Q: What does DD-PBE0 on HSE06 geometries give for interstitial H next to interstitial H in monoclinic ZrO2 [P21/c] (charge -1, spin 1/2, about C1 symmetry, nucleus: Zr with 7 O at 2.06 to 2.28 Å, 3.32 Å from the atom with the most spin) (remark: not checked against measurements; this charge is never the stable one)?
A: The quadrupolar coupling constant of ⁹¹Zr is -21.7 MHz.